First-principles data

* beta-platinum dioxide, temperature: 300: Boltzmann equation in PET-MAD, on a structure that the potential relaxed and DFT didn't fractional contribution of the wave-like channel to κ$_{ph}$ at T = 300 K from the BTE using a machine-learning potential (MLP) 0.0 %, fractional four-phonon scattering rate Γ$_{4}$/Γ$_{tot}$ of heat-carrying phonons at 300 K from the Boltzmann transport equation (BTE) using an ML interatomic potential 4 %, MLIP-BTE mean free path Λ$_{50}$ at 50% thermal conductivity accumulation at 300 K 73.5 nm
* BeThC (Cmcm): r²SCAN+rVV10 cell volume per atom 16.6 Å³ per atom
* Mg$_{4}$Na$_{3}$RbF$_{12}$ (Pmc2$_{1}$): r2SCAN meta-GGA (remark: without LO-TO splitting) highest Γ-point phonon frequency 588 cm⁻¹
* RhPdSi (P-62m), wavelength: 633, thickness: 10: PBEsol, from the optical spectrum intraband plasma frequency 4.02 eV
* Al$_{2}$Cu$_{2}$Si$_{3}$P$_{7}$ (C2), temperature: 1200: PET-MAD difference between the highest and lowest coefficients of linear thermal expansion along the lattice axes over 300–1200 K, from molecular dynamics with a universal machine-learning interatomic potential 2.3 10⁻⁶/K
* LuTeCl (Cmcm): derived from a calculation of effective masses (r²SCAN on HSE06+D3's structure, without spin-orbit coupling) r²SCAN mean in-plane hole mass 0.28 m0
* Au$_{4}$Ag (I4/m): PBEsol with the coupling to phonons γ 3.77 mJ/(mol K²)
* tetragonal pentatantalum trisilicide: r²SCAN+rVV10 density 13.08 g/cc, decomposition energy (negative if stable) -60 meV atom⁻¹, E$_{coh}$ 7.70 eV atom⁻¹, DOS(E$_{F}$) 0.33 per eV per atom; vs expt.: density 13.3 g/cm³ (β, Si3W5 type)
* Ba2PbZrO6 (P4/mbm): r2SCAN meta-GGA high-frequency relative permittivity 5.08, lowest zone-centre optical mode frequency 46 cm⁻¹, highest zone-centre vibrational frequency including the LO shift 759 cm⁻¹, mean wavenumber of the polar vibrational modes 150 cm⁻¹
* LaSbSe (P4/nmm): r2SCAN meta-GGA density 6.65 g/cc, decomposition energy (negative if stable) -106 meV atom⁻¹, E$_{coh}$ 4.76 eV atom⁻¹, DOS(E$_{F}$) 0.09 per eV per atom
* Cu$_{4}$Na$_{3}$Se$_{4}$ (P2/m): r²SCAN+rVV10 smallest principal plasma frequency 0.40 eV, intraband plasma frequency maximised over crystal directions 3.89 eV, square root of the Fermi-surface average of v_F² 3.72 10⁵ m/s, ρλ product 39.3 10⁻¹⁶ Ω m², ρ × λ (best axis) 13.7 10⁻¹⁶ Ω m², ρλ figure of merit along the least favorable axis 670.2 10⁻¹⁶ Ω m²
* CNCl (Pmmn): r²SCAN+D4 density 1.72 g/cc, decomposition energy (negative if stable) 455 meV atom⁻¹